Computed values

r2SCAN gives Co4MnAlGa2 (P4/mmm) a density of states within about 0.4 eV of the Fermi level of 0.633 states/eV per atom, a spin polarisation near the Fermi level of 18.37 %, a largest spin moment on one atom of 3.313 μB and an energy of mixing from Co2MnGa and Co2AlGa in the Fm-3m structure of 8.765 meV/atom.
PBEsol gives Zr substituting for Sc (8-fold site) in Sc5Te3 (P63/mcm) (10% Zr) a density of states within about 0.4 eV of the Fermi level of 0.821 states/eV per atom.